Computed values

Q: What does PBE0-D3(BJ) give for the gas-phase reaction ZrCl3(NC4H8) → ZrCl3 + NC4H8 (NC4H8: pyrrolidino) (remark: not checked against measurements)?
A: The bond dissociation enthalpy, ΔH_298 is 359.6 kJ mol⁻¹ and the reaction entropy at 298 K and 1 bar is 168 J/(mol K).

Q: What does DFT (PBEsol) give for the band of the Si-F stretch of F bonded to Si (one mode per cell) on Si(111) with 100% of its topmost atoms present as Si–F (one F each) (cell area 1.2 nm²) (remark: not checked against measurements; an idealized termination)?
A: The absolute IR intensity A per cell (E-field perpendicular to the surface) is 220 km/mol.

Q: What does B3LYP-D4/C-PCM give for the first transition state in the aqueous cleavage of the Si-B bond of SiH2(OH)-BH3⁻ (a cluster model of boron-doped silicon) by HF (3 further explicit waters, etchant at 1 mol/L, direct path with no adduct; at this point: H transfer)?
A: The Si–B distance to the leaving group is 2.002 Å and the abs(ν_imag) is 543 cm⁻¹.

Q: What does RPBE-D3//r2SCAN+rVV10 give for MoCl5/α-cristobalite SiO2(101), surface groups: 2.4 OSiMe3 nm⁻² + 2.4 OH nm⁻² (coverage 0.61 × 10¹⁴ cm⁻², molecular state) (remark: not checked against measurements; distant slab atoms move, so it may depend on the cell's size; one of several forms of this termination)?
A: The E_slab+ads − E_slab − E_ads,free is -0.45 eV.

Task: estimate the HSE06+rVV10 on r2SCAN+rVV10 geometries result for one Zr atom on free-standing pristine graphene (remark: not checked against measurements; assumes that the spin changes freely).
Answer: through-sheet diffusion barrier from where the atom lands 7.57 eV

Q: What does HSE06-D3(BJ)//r2SCAN+rVV10 give for the reaction Si2H6(g) + H* → SiH3* + SiH4(g) (exchange with a surface group; the molecule's Si atom gives one of its own H atoms to the leaving group, and takes the surface's) at a surface Si atom on H-covered Si0.5Ge0.5(001)-2×1, strained to the lattice of Si (−2.0%) (2.36 nm² cell) (remark: not checked against measurements; one random arrangement of the alloy)?
A: The adsorption energy of the reactant before it reacts (negative values mean binding) is -0.55 eV, the reaction energy ΔE, separated reactants → separated products is -0.40 eV, the reaction energy from separated reactants to adsorbed products, before desorption is -0.62 eV and the desorption energy of the volatile product is 0.22 eV.

Task: estimate the HSE06 hybrid DFT result for a Si atom (bonded to 2 Si at 2.32 to 2.34 Å and 1 Ge at 2.35 Å; 0.0 Å from the defect's centre; 1.0 Å into the Si0.75Ge0.25 from the interface) at a Si dangling bond (backed by two Si and one Ge, a model of the Pb1 centre) (charge 0; spin moment 1 μB; 1.0 Å into the Si0.75Ge0.25 from the interface) in a stack of SiO2 on Si0.75Ge0.25(001) strained to Si (remark: one small model of the interface; the alloy is an ordered stand-in).
Answer: q_IAO(Si) in the ground state -0.09 e

Task: estimate the r2SCAN meta-GGA result for tetragonal LaPtGe [I41md] (DFT-r2SCAN optimised crystal structure).
Answer: resistivity–mean free path product for transport along a, constant-λ approximation 19.9 ×10⁻¹⁶ Ω m², product of bulk resistivity and electron mean free path for current along c, with constant mean free path 28.9 ×10⁻¹⁶ Ω m² and resistivity × mean free path (constant MFP, based on direction-averaged conductivity) 22.2 ×10⁻¹⁶ Ω m²